Calculated properties

r²SCAN run on AuAg2Ca4 (R-3m, No. 166), 197Au Mössbauer resonance finished: quadrupole splitting (Au) = -0.05 mm/s, field gradient Vzz (Au) = -0.52 ×10²¹ V/m², field gradient's asymmetry (Au) = 0.00
r2SCAN + SOC run on RhNi2Sc (P4/mmm, No. 123) finished: magnetic anisotropy constant = 0.40 MJ/m³, magnetic anisotropy energy = 0.044 meV per magnetic atom, magnetic anisotropy field = 4.0 T, magnetic hardness parameter = 2.81, bound on the energy product = 13 kJ/m³
r2SCAN+rVV10 run on SnCuBaP (P4/nmm, No. 129) finished: daylight through a 10 nm film = 49 %
r2SCAN + SOC run on SrCoAs2 (P4/nmm) finished: magnetic anisotropy constant = 0.65 MJ/m³, magnetic anisotropy energy = 0.34 meV per magnetic atom
r2SCAN+rVV10 run on HgZn2Te3 (Cc) finished: rms displacement along one axis at 298 K (Hg) = 0.164 Å, rms displacement along one axis at 298 K (Zn) = 0.131 Å, rms displacement along one axis at 298 K (Te) = 0.117 Å
r2SCAN with HSE06 band edges run on rhombohedral barium titanate (R3m, No. 160), interstitial nickel (Ni_i), in the growth environment that most promotes this defect (remark: further charges may be stable) finished: formation energy with Fermi level at valence band top (charge +4) = -3.88 eV, formation energy with Fermi level at valence band top (charge +3) = -3.28 eV, formation energy with Fermi level at valence band top (charge +2) = -2.20 eV, formation energy with Fermi level at valence band top (charge +1) = 0.65 eV
r2SCAN + SOC run on IrCo5 (C2/m, No. 12) finished: orbital moments (spins along [1 0 −0.93], Ir) = 0.140 μB, orbital moments (spins along b, Ir) = 0.137 μB
r²SCAN run on AuLaSi2 (Cmcm, No. 63), 197Au Mössbauer resonance finished: quadrupole splitting (Au) = -1.11 mm/s, field gradient Vzz (Au) = -10.1 ×10²¹ V/m², field gradient's asymmetry (Au) = 0.45
r²SCAN run on BaSr3Mg2 (P4/mmm) finished: net moment = 0.00 μB/atom
r²SCAN run on Gd2W3O12 (Pbcn) finished: rms displacement at 298 K (O, a) = 0.189 Å, rms displacement at 298 K (O, b) = 0.191 Å, rms displacement at 298 K (O, c) = 0.186 Å
r2SCAN+rVV10 run on PbFI on MoTe2 finished: interface dipole = -0.064 eV
r2SCAN+rVV10 run on AlAuTe2 (Cc, No. 9), 197Au Mössbauer resonance finished: quadrupole splitting (Au) = 4.09 mm/s, field gradient Vzz (Au) = 38.0 ×10²¹ V/m², field gradient's asymmetry (Au) = 0.29